Computed values

| Compound | Space group | System | Functional | Remark | Ionization potential [eV] |
|---|---|---|---|---|---|
| AgCd2AlSe4 | I-42m | (100) facet, film thickness 6.0 Å | r2SCAN+D3(BJ)-ATM | - | 6.0 |
| Lu2PbCl2 | R-3m | atomically thin sheet, 1L nanosheet | r2SCAN+D3(BJ) | - | 3.4 |
| HgZn2Te3 | Cc | (010) facet, film thickness 13.2 Å | PBEsol+D3(BJ) | - | 5.1 |
| BaBi2O6 | P-31m | (11-20) surface, 11.2 Å film | N12-SX | - | 8.1 |
| B5N4P | I-4 | (100) surface, 6.0 Å film | r²SCAN | - | 5.4 |
| Cd5SSe2Te2 | Cm | (010) facet, film thickness 8.8 Å | mBEEF | - | 6.0 |
| CsBiSTe | R3m | (11-20) surface, 8.7 Å film | PBEsol | - | 4.1 |
| MgPbSnSe3 | P3m1 | (11-20) surface, 6.2 Å film | HSE06 | - | 4.8 |
| KSnFI2 | P21/m | sheet, 1 layer | r2SCAN+rVV10 | - | 5.7 |
| SiGe | C2 | (100) surface, 12.3 Å film, hydrogen-capped | PBEsol | - | 4.8 |
| WMoSeTe3 | - | atomically thin sheet | HSE06 | doubtful | 5.4 |
| RbCrSe2 | R3m | (11-20) surface, 5.7 Å film | HSE06 | doubtful: the cell's symmetry or starting geometry may have kept it from a lower structure | 3.8 |